Computed values

At the DFT-HSE06 level, Ga2Mg5 (Ibam, no. 72) (r²SCAN geometry, c < a < b setting) shows a ρ₀λ product along a (constant mean free path approximation) of 16.6 ×10⁻¹⁶ Ω m², a b-axis ρ₀λ figure of merit in the constant-mean-free-path approximation of 14.7 ×10⁻¹⁶ Ω m², a product of bulk resistivity and electron mean free path for current along c, with constant mean free path of 16.9 ×10⁻¹⁶ Ω m² and a ρ_0λ from the directionally averaged conductivity in the constant-mean-free-path approximation of 16.0 ×10⁻¹⁶ Ω m². At the DFT-PBEsol level, Ni2ZrSn (Fm-3m) (r2SCAN structure) shows a product of bulk resistivity and electron mean free path, ρ₀λ, for constant mean free path of 13.5 ×10⁻¹⁶ Ω m². At the LAK level, SnCu3 (P63/mmc, no. 194) (structure optimized with r2SCAN) shows a ρ₀λ product along a (constant mean free path approximation) of 9.83 ×10⁻¹⁶ Ω m², a product of bulk resistivity and electron mean free path for current along c, with constant mean free path of 9.86 ×10⁻¹⁶ Ω m² and a ρ_0λ from the directionally averaged conductivity in the constant-mean-free-path approximation of 9.84 ×10⁻¹⁶ Ω m². According to DFT-HSE06, Cu3Au-type Ir3Zr (structure optimized with r2SCAN) has a product of bulk resistivity and electron mean free path, ρ₀λ, for constant mean free path of 9.41 ×10⁻¹⁶ Ω m².